bare W(110), reaction Ru(PhEt)(Et-chd) → Ru(PhEt)* + Et-chd* (Ru(PhEt)(Et-chd) = (1-ethyl-1,4-cyclohexadiene)(ethylbenzene)ruthenium), 1.13 nm² cell, gas at 10 Pa
functional: transition-state theory on rev-vdW-DF2//r²SCAN+rVV10
remark: this method missed its lab check on sticking probabilities; crowded by its periodic images; from a constrained structure, not a true saddle; the adsorbed molecule has a nearly broken bond; with estimated vibrations
log k (base 10, k in s⁻¹) for the surface reaction from the adsorbed state at 250 °C: 6.6

a-Al₂O₃ (7.2 OH/nm²), reaction [C4H12NSi]* + Mo(MeCp)(CO)2(NO) → [C4H12NSi]Mo(MeCp)(CO)(NO)* + CO (Mo(MeCp)(CO)2(NO) = dicarbonyl(methylcyclopentadienyl)(nitrosyl)molybdenum) at a full inhibitor layer of bis(dimethylamino)dimethylsilane (bound by SiMe2(NMe2)2 + H* → SiC4H12N* + C2H7N; 1.8 per nm²), less one molecule per cell,, 1.11 nm² cell, gas at 10 Pa
functional: transition-state theory on ωB97M-V//r²SCAN+rVV10
remark: not checked against measurements; an unconfirmed saddle; one patch of a glass that a learned potential made; the slab has a lower form; with estimated vibrations
log k (base 10, k in s⁻¹) for the surface reaction from the adsorbed state at 250 °C: -8.2

amorphous Si3N4 with 4.3 NH2 and 4.3 NH per nm², reaction [C5H7O2]* + Hf(NO3)4 → NO3* + [C5H7O2]Hf(NO3)3 at a full inhibitor layer of acetylacetone (enol) (bound by Hacac + NH2* → C5H7O2* + NH3; 3.4 per nm²), less one molecule per cell,, 1.16 nm² cell, gas at 10 Pa
functional: transition-state theory on optB88-vdW//r²SCAN+rVV10
remark: not checked against measurements; from a constrained structure, not a true saddle; its edge-sharing tetrahedra may be unusually reactive; one patch of a glass that a learned potential made; the slab has a lower form; with estimated vibrations
log k (base 10, k in s⁻¹) for the surface reaction from the adsorbed state at 250 °C: -13.8

bare (0001) face of ruthenium, reaction [C8H10N]* + HfCp(NMe2)3 → NMe2* + [C8H10N]Hf(C5H5)(NMe2)2* (HfCp(NMe2)3 = (cyclopentadienyl)tris(dimethylamido)hafnium) at a full inhibitor layer of N,N-dimethylaniline (bound by PhNMe2 → C8H10N* + ½ H2; 1.9 per nm²), 1.57 nm² cell, gas at 10 Pa
functional: transition-state theory on rev-vdW-DF2//r²SCAN+rVV10
remark: not checked against measurements; from a constrained structure, not a true saddle; with estimated vibrations
log k (base 10, k in s⁻¹) for the surface reaction from the adsorbed state at 250 °C: -39.9

a-SiO₂ (4.1 OH/nm²), reaction Mo(CO)6 → Mo(CO)5* + CO at a full inhibitor layer of 1,2,4-triazole (bound by triazole + OH* → C2H2N3* + H2O; 3.4 per nm²), 1.45 nm² cell, gas at 10 Pa
functional: transition-state theory on HSE06-D3(BJ)//r²SCAN+rVV10
remark: not checked against measurements; one patch of a glass that a learned potential made; the slab has a lower form; with estimated vibrations
log k (base 10, k in s⁻¹) for the surface reaction from the adsorbed state at 250 °C: -4.9

hydroxylated (1̄11) surface of monoclinic ZrO₂, with 4.5 bridging OH groups per nm², reaction O-[C3H9Si]* + Hf(NMe2)4 → O-Hf(NMe2)3* + [C3H9Si]NMe2 (Hf(NMe2)4 = tetrakis(dimethylamido)hafnium) at a full inhibitor layer of (dimethylamino)trimethylsilane (bound by SiMe3(NMe2) + H* → SiC3H9* + C2H7N; 3.0 per nm²), 1.33 nm² cell, gas at 10 Pa
functional: transition-state theory on rev-vdW-DF2//r²SCAN+rVV10
remark: not checked against measurements; from a constrained structure, not a true saddle; with estimated vibrations
log k (base 10, k in s⁻¹) for the surface reaction from the adsorbed state at 250 °C: -35.3

amorphous HfO2 with 6.7 OH per nm², reaction O-H* + HfCl4 → O-HfCl3* + HCl at a full inhibitor layer of ethanol (bound by EtOH + OH* → C2H5O* + H2O; 5.9 per nm²), less one molecule per cell,, 1.19 nm² cell, gas at 10 Pa
functional: transition-state theory on optB88-vdW//r²SCAN+rVV10
remark: not checked against measurements; one patch of a glass that a learned potential made; with estimated vibrations
log k (base 10, k in s⁻¹) for the surface reaction from the adsorbed state at 250 °C: 1.6

O-terminated TiN(111) with 1 ML O on the sites of the next N layer and H on 1/3 of the O atoms, reaction Ru(tmm)(CO)3 → Ru(tmm)(CO)2* + CO (Ru(tmm)(CO)3 = tricarbonyl(trimethylenemethane)ruthenium) at a full inhibitor layer of trimethoxy(propyl)silane (bound by Si(nPr)(OMe)3 + H* → SiC5H13O2* + CH4O; 1.8 per nm²), 1.62 nm² cell, gas at 10 Pa
functional: transition-state theory on optB88-vdW//r²SCAN+rVV10
remark: not checked against measurements; from a constrained structure, not a true saddle; with estimated vibrations
log k (base 10, k in s⁻¹) for the surface reaction from the adsorbed state at 250 °C: -6.5

bare Cu(111), reaction Hf(OtBu)4 → Hf(OtBu)3* + OtBu* (Hf(OtBu)4 = tetrakis(tert-butoxo)hafnium) at a full inhibitor layer of ethanol (bound by EtOH → C2H5O* + ½ H2; 4.7 per nm²), 1.48 nm² cell, gas at 10 Pa
functional: transition-state theory on rev-vdW-DF2//r²SCAN+rVV10
remark: not checked against measurements; the inhibitors move aside, over an unknown barrier; with estimated vibrations
log k (base 10, k in s⁻¹) for the surface reaction from the adsorbed state at 250 °C: -18.6

amorphous WO₃ surface bearing 4.1 OH groups per square nanometer, a model of the native oxide on W metal, reaction butanal → C4H7O* + H* (as an enolate), 1.46 nm² cell, gas at 10 Pa
functional: transition-state theory on HSE06-D3(BJ)//r²SCAN+rVV10
remark: r2SCAN+rVV10 missed its lab check on sticking probabilities; a lower path may exist; one patch of a glass that a learned potential made; with estimated vibrations
log k (base 10, k in s⁻¹) for the surface reaction from the adsorbed state at 250 °C: -0.8

bare (0001) face of cobalt, reaction [C2H3O2]* + Ru(tmm)(CO)3 → [C2H3O2]Ru(tmm)(CO)2* + CO (Ru(tmm)(CO)3 = tricarbonyl(trimethylenemethane)ruthenium) at a full inhibitor layer of acetic acid (bound by AcOH → C2H3O2* + ½ H2; 6.8 per nm²), less one molecule per cell,, 1.47 nm² cell, gas at 10 Pa
functional: transition-state theory on rev-vdW-DF2//r²SCAN+rVV10
remark: not checked against measurements; an upper limit; from a constrained structure, not a true saddle; the true top may be higher; with estimated vibrations
log k (base 10, k in s⁻¹) for the surface reaction from the adsorbed state at 250 °C: -4.7

Cu₂O(100) with 5.6×10¹⁴ cm⁻² bridging OH (copper native oxide model), reaction H2 → H* + H*, 1.43 nm² cell, gas at 10 Pa
functional: transition-state theory on HSE06-D3(BJ)//r²SCAN+rVV10
remark: r2SCAN+rVV10 missed its lab check on barriers; a higher saddle may lie on the way; a lower path may exist; with estimated vibrations
log k (base 10, k in s⁻¹) for the surface reaction from the adsorbed state at 250 °C: -5.1

bare (110) face of molybdenum, reaction BuSH → C4H9S* + H* (by C-H scission; BuSH = butanethiol), 1.12 nm² cell, gas at 10 Pa
functional: transition-state theory on rev-vdW-DF2//r²SCAN+rVV10
remark: this method missed its lab check on sticking probabilities; with estimated vibrations
log k (base 10, k in s⁻¹) for the surface reaction from the adsorbed state at 250 °C: 7.0

a-TiO₂ (4.1 OH/nm²), reaction MoCl5 → MoCl4* + Cl* at a full inhibitor layer of butanethiol (bound by BuSH + OH* → C4H9S* + H2O; 2.7 per nm²), less one molecule per cell,, 1.46 nm² cell, gas at 10 Pa
functional: transition-state theory on rev-vdW-DF2//r²SCAN+rVV10
remark: not checked against measurements; from a constrained structure, not a true saddle; one patch of a glass that a learned potential made; the top may be a constrained point on the way into the layer; with estimated vibrations
log k (base 10, k in s⁻¹) for the surface reaction from the adsorbed state at 400 °C: 3.1

Si(100)-(2×1), with one H on each dimer atom, reaction Si-H* + GeH4 → Si-GeH3* + H2, 1.18 nm² cell, gas at 10 Pa
functional: transition-state theory on HSE06-D3(BJ)//r²SCAN+rVV10
remark: r2SCAN+rVV10 missed its lab check on sticking probabilities; a lower path may exist; with estimated vibrations
log k (base 10, k in s⁻¹) for the surface reaction from the adsorbed state at 250 °C: -10.0